According to PET-OMat-S (machine-learned potential), LiRhNiGa (space group No. 216) has a lowest Γ-point phonon frequency excluding acoustic modes (imaginary reported as negative) of 183.6 cm⁻¹.
At the PET-OMat-S (machine-learned potential) level, Y2Cr2B3 (space group No. 12) shows a lowest Γ-point phonon frequency excluding acoustic modes (imaginary reported as negative) of 140.3 cm⁻¹.
At the EAM (force field) level, CoCuAl5 (space group No. 160) (remark: doubtful: it relaxed to a cell whose proportions differ from the given one's by over 8%) shows a lowest Γ-point phonon frequency excluding acoustic modes (imaginary reported as negative) of 50.88 cm⁻¹.
At the MACE-MPA-0+D3(BJ) (machine-learned potential) level, Ca2SiTe4 (space group No. 11) shows a lowest Γ-point phonon frequency excluding acoustic modes (imaginary reported as negative) of -46.82 cm⁻¹.
According to GGA-PBEsol, Fe2PtB2 (space group P4/mbm) has a lowest Γ-point phonon frequency excluding acoustic modes (imaginary reported as negative) of 21.99 cm⁻¹.
According to GGA-PBEsol, PbN3I (space group No. 11) has a lowest Γ-point phonon frequency excluding acoustic modes (imaginary reported as negative) of 18.76 cm⁻¹, a relative permittivity ε_r (electronic contribution, averaged over directions) of 6.743, an onset energy of strong light absorption (abs. coeff. 10/μm) of 2.352 eV, a reflectance R at λ = 589 nm of 29.75 %, an index of refraction at 589 nm of 3.399 and a k (589 nm) of 0.040.
At the PET-MAD-S 1.6 (machine-learned potential) level, Sr4AsBr5 (space group C2/m) shows a lowest Γ-point phonon frequency excluding acoustic modes (imaginary reported as negative) of 33.88 cm⁻¹.
According to MACE-MPA-0 (machine-learned potential), Zr8CoNiGa2 (space group No. 89) has a lowest Γ-point phonon frequency excluding acoustic modes (imaginary reported as negative) of 79.45 cm⁻¹.
At the MACE-MPA-0 (machine-learned potential) level, Ca3Hf2Te7 (space group No. 139) shows a lowest Γ-point phonon frequency excluding acoustic modes (imaginary reported as negative) of -88.81 cm⁻¹.
At the rVV10 level, Al3N2As (space group R32) shows a lowest Γ-point phonon frequency excluding acoustic modes (imaginary reported as negative) of 16.12 cm⁻¹.
According to GGA-PBEsol, KRb3I4 (space group Cmmm) has a lowest Γ-point phonon frequency excluding acoustic modes (imaginary reported as negative) of 23.83 cm⁻¹.
At the MACE-MPA-0 (machine-learned potential) level, Li2MgSnS4 (space group No. 82) shows a lowest Γ-point phonon frequency excluding acoustic modes (imaginary reported as negative) of 113.4 cm⁻¹.
At the MACE-MPA-0 (machine-learned potential) level, KYHfTiO6 (space group No. 216) shows a lowest Γ-point phonon frequency excluding acoustic modes (imaginary reported as negative) of -267.4 cm⁻¹.
According to MEAM (force field), Co5Ni3 (space group No. 65) has a lowest Γ-point phonon frequency excluding acoustic modes (imaginary reported as negative) of 155.5 cm⁻¹.
At the MACE-MPA-0 (machine-learned potential) level, Cd2Zn5Se7 (space group No. 160) shows a lowest Γ-point phonon frequency excluding acoustic modes (imaginary reported as negative) of 21.94 cm⁻¹.
At the DFT-LDA level, PdPbI6 (space group No. 166) shows a lowest Γ-point phonon frequency excluding acoustic modes (imaginary reported as negative) of -47.69 cm⁻¹.